Simulation summary

| crystal | system | theory | remark | result |
|---|---|---|---|---|
| bare W(110) | Si atom (in ClSi; bonded to Cl, and to 4 W of the surface) of reacted SiCl2 (split into ClSi (on W) and Cl (on W)), coverage 0.88 per nm² | RPBE ΔSCF on r2SCAN+rVV10 geometries | not checked against measurements; other products may be lower | work-function-corrected Si 2p3/2 binding energy shift vs. Si with 2 bonded Cl neighbours in SiCl₂ vapour (Φ of the adsorbate-free surface added) -5.05 eV |
| clean AlN(101̄0) | Si atom (in H4Si2; bonded to 2 H and Si, and to N of the surface; one of 2 alike) of reacted Si2H6 (split into H4Si2 (on N) and 2 × H (on Al)), adsorption density 1.08 nm⁻² | HSE06 ΔSCF on r2SCAN+rVV10 geometries | not checked against measurements; other products may be lower | Si 2p3/2 CLS vs. the Si site with 3 H and one Si as bonded neighbors in gas-phase Si₂H₆ -0.36 eV |
| clean monoclinic ZrO₂(1̄11) slab | Si atom (in Cl2Si; bonded to 2 Cl, and to 2 O of the surface) of the adsorbed product of the step SiCl3* → SiCl2* + Cl* (earlier: Si2Cl6 dissociates at its bond to SiCl3; SiCl3 = trichlorosilyl), adsorption density 0.75 nm⁻² | PBEsol ΔSCF on r2SCAN+rVV10 geometries | not checked against measurements; the product may have lower forms | Si 2p3/2 CLS vs. the Si site with 3 Cl and one Si as bonded neighbors in gas-phase Si₂Cl₆ -1.98 eV |